Computed values

* amorphous InGaZnO4 of low density (4.75 g/cm³), O atom (bonded to 1 In, 1 Ga and 1 Zn; 3.70 Å from the defect) at interstitial H (charge +1; as a hydroxyl; nearest metals Zn at 2.3 Å, Zn at 2.4 Å, In at 2.6 Å, Zn at 2.7 Å and Ga at 2.9 Å): HSE06 on r2SCAN geometries (remark: such values missed their lab check; a learned potential made the glass) ¹⁷O C_Q -2.09 MHz